First-principles data

With DFT-r2SCAN, we obtain for MgAl2O4 [Cmcm] (-0.5% uniaxial strain along [001]) a longest distance from Mg to its first shell of neighbours of 2.196 Å and a mean transverse strain of 0.106 %.
With DFT-HSE06, we obtain for Mg₂CdHgZn₂Te₆ [P2] (+2.4% biaxial strain parallel to (001)) a longest distance from Mg to its first shell of neighbours of 2.893 Å and a strain normal to the (001) plane of -2.163 %.
Calculations on HP-clinoenstatite magnesium metasilicate (under an applied pressure of 8 GPa) with DFT-HSE06 yield a longest distance from Mg to its first shell of neighbours of 2.205 Å and a change in volume of -6.034 %.
With DFT-r2SCAN, we obtain for BaMg₂O₃ [Immm] (under an applied pressure of 8 GPa) a longest distance from Mg to its first shell of neighbours of 2.062 Å and a change in volume of -5.766 %.
With DFT-r2SCAN, we obtain for Sr₂Mg₂PdPtSi₄ [C222] (+2.25% biaxial strain parallel to (100)) a longest distance from Mg to its first shell of neighbours of 2.649 Å and a strain normal to the (100) plane of -1.437 %.
Calculations on Mg3MoP4 [Pmn21] (+1% uniaxial strain along [100]) with DFT-HSE06 yield a longest distance from Mg to its first shell of neighbours of 2.595 Å and a mean transverse strain of -0.400 %.
Calculations on MgZnS2 [Pna21] with DFT-r2SCAN yield a longest distance from Mg to its first shell of neighbours of 2.455 Å.
Calculations on ordered Mg₀.₂₅Cd₀.₅Hg₀.₂₅S [Pm] (+1.2% [001] uniaxial strain) with DFT-r2SCAN yield a longest distance from Mg to its first shell of neighbours of 2.470 Å and a mean transverse strain of -0.428 %.
With DFT-HSE06, we obtain for MgB₂SeS₃ [Cm] (+2.25% biaxial strain parallel to (100)) a longest distance from Mg to its first shell of neighbours of 2.658 Å and a strain normal to the (100) plane of -0.766 %.
With DFT-r2SCAN, we obtain for ordered Mg₀.₇₅Cd₀.₂₅S₀.₂₅Se₀.₂₅Te₀.₅ [Cm] (under an applied pressure of 1 GPa) a longest distance from Mg to its first shell of neighbours of 2.747 Å and a change in volume of -2.094 %.
With DFT-r2SCAN, we obtain for Ca₂MgPAs [Cmc2₁] (+1.6% biaxial strain parallel to (010)) a longest distance from Mg to its first shell of neighbours of 2.737 Å and a strain normal to the (010) plane of -1.083 %.
With r²SCAN+D3(BJ), we obtain for MgPb₂I₆ [C2/m] (+1.5% [010] uniaxial strain) a longest distance from Mg to its first shell of neighbours of 3.015 Å and a mean transverse strain of -0.431 %.
Calculations on MgPt₂Ni [Cmmm] with DFT-r2SCAN yield a longest distance from Mg to its first shell of neighbours of 2.821 Å.
With DFT-r2SCAN, we obtain for magnesium orthovanadate (Mg₃V₂O₈) [Cmce] (+2.4% [001] uniaxial strain) a longest distance from Mg to its first shell of neighbours of 2.135 Å.
With DFT-HSE06, we obtain for MgCd₂SeSTe [Cm] (+1% biaxial strain parallel to (001)) a longest distance from Mg to its first shell of neighbours of 2.773 Å and a strain normal to the (001) plane of -1.182 %.
With DFT-r2SCAN, we obtain for Mg4ZnO5 [Immm] (at 6 GPa) a longest distance from Mg to its first shell of neighbours of 2.085 Å and a change in volume of -3.166 %.
With DFT-r2SCAN, we obtain for ordered Mg₀.₇₅Zn₀.₂₅O [Pmmm] (-3% [010] uniaxial strain) a longest distance from Mg to its first shell of neighbours of 2.132 Å and a mean transverse strain of 0.894 %.
Calculations on Mg₂ScPd₂ [C2/m] (-0.8% [001] uniaxial strain) with DFT-PBEsol yield a longest distance from Mg to its first shell of neighbours of 3.401 Å and a mean transverse strain of 0.360 %.
With DFT-r2SCAN, we obtain for magnesium pyrovanadate (Mg₂V₂O₇) [P-1] a longest distance from Mg to its first shell of neighbours of 2.267 Å.